Calculated properties

K₂S₃ (Cmc2₁), vacancy-mediated K self-diffusion, ion charge: 1, path: the easiest that leads in all three directions by r2SCAN+rVV10 on a learned potential's paths → migration energy for three-dimensional diffusion 0.61 eV
Ge₂Sc₅Te₂ (Cmce), vacancy-mediated Sc self-diffusion, path: the easiest that leads in all three directions by r2SCAN on a learned potential's paths → migration energy for three-dimensional diffusion 1.86 eV
Sr2Pd2Al (Fdd2), Pd migration by the interstitial mechanism, path: the easiest that leads in all three directions by r2SCAN on a learned potential's paths → migration energy for three-dimensional diffusion 1.21 eV
orthorhombic CoMnSi, Coᵢ migration, path: the easiest that leads in all three directions by r2SCAN on a learned potential's paths → migration energy for three-dimensional diffusion 0.99 eV
CdHgTe₂ (P4̄m2), vacancy-mediated Te self-diffusion, ion charge: -2, path: the easiest that leads in all three directions by r2SCAN+rVV10 on a learned potential's paths → migration energy for three-dimensional diffusion 1.12 eV
In₆IrO₁₂ (R3̄), vacancy-mediated In self-diffusion, ion charge: 3, path: the easiest that leads in all three directions by r2SCAN on a learned potential's paths → migration energy for three-dimensional diffusion 1.85 eV
Br₂Sn (Pnma), Brᵢ migration, ion charge: -1, path: the easiest that leads in all three directions by r2SCAN+rVV10 on a learned potential's paths → migration energy for three-dimensional diffusion 0.59 eV
Sr2Zr7O16 (R-3), O migration by the vacancy mechanism, charge: -2, path: the easiest that leads in all three directions by r2SCAN on a learned potential's paths → migration energy for three-dimensional diffusion 2.22 eV
Si₃Y (I4/mmm), vacancy-mediated Si self-diffusion, path: the easiest that leads in all three directions by r2SCAN on a learned potential's paths → migration energy for three-dimensional diffusion 1.59 eV
Ba₇O₂₄SrTi₈ (I4mm), vacancy-mediated O self-diffusion, ion charge: -2, path: the easiest that leads in all three directions by r2SCAN on a learned potential's paths → migration energy for three-dimensional diffusion 0.72 eV
cubic perovskite BaNbO₃ (Pm3̄m), Oᵢ migration, path: the easiest that leads in all three directions by r2SCAN on a learned potential's paths → migration energy for three-dimensional diffusion 1.33 eV
C₄Y₃ (P4/mnc), vacancy-mediated Y self-diffusion, path: the easiest that leads in all three directions by r2SCAN on a learned potential's paths → migration energy for three-dimensional diffusion 1.73 eV
CaSi2O5 (P-1), Ca migration by the vacancy mechanism, charge: 2, path: the easiest that leads in all three directions by r2SCAN on a learned potential's paths → migration energy for three-dimensional diffusion 5.07 eV
S₃Sc₂ (Fddd), vacancy-mediated Sc self-diffusion, ion charge: 3, path: the easiest that leads in all three directions by r2SCAN on a learned potential's paths → migration energy for three-dimensional diffusion 1.89 eV
o-N₄Zr₃, vacancy-mediated N self-diffusion, ion charge: -3, path: the easiest that leads in all three directions by r2SCAN on a learned potential's paths → migration energy for three-dimensional diffusion 1.87 eV
PRhZr (Pnma), vacancy-mediated Zr self-diffusion, path: the easiest that leads in all three directions by r2SCAN on a learned potential's paths → migration energy for three-dimensional diffusion 3.57 eV
BaGe₄O₉ (P321), Baᵢ migration, ion charge: 2, path: the easiest that leads in all three directions by r2SCAN on a learned potential's paths → migration energy for three-dimensional diffusion 3.31 eV
Cu₃O₅Sr₂ (Cmmm), vacancy-mediated O self-diffusion, ion charge: -2, path: the easiest that leads in all three directions by r2SCAN on a learned potential's paths → migration energy for three-dimensional diffusion 1.56 eV
LaRuSi₂ (P2₁/m), Siᵢ migration, path: the easiest that leads in all three directions by r2SCAN on a learned potential's paths → migration energy for three-dimensional diffusion 1.61 eV
AsLaSY (R3m), Sᵢ migration, path: the easiest that leads in all three directions by r2SCAN+rVV10 on a learned potential's paths → migration energy for three-dimensional diffusion 2.23 eV
AlGaP₂ (P4̄m2), Alᵢ migration, ion charge: 3, path: the easiest that leads in all three directions by r2SCAN on a learned potential's paths → migration energy for three-dimensional diffusion 1.37 eV
O₈SnTi₃ (P2), vacancy-mediated O self-diffusion, ion charge: -2, path: the easiest that leads in all three directions by r2SCAN on a learned potential's paths → migration energy for three-dimensional diffusion 1.47 eV
O₃V₂ (C2/c), vacancy-mediated O self-diffusion, ion charge: -2, path: the easiest that leads in all three directions by r2SCAN+U on a learned potential's paths → migration energy for three-dimensional diffusion 1.17 eV
FeO₆Sr₂Ta (P2₁/c), vacancy-mediated O self-diffusion, ion charge: -2, path: the easiest that leads in all three directions by r2SCAN+U on a learned potential's paths → migration energy for three-dimensional diffusion 0.86 eV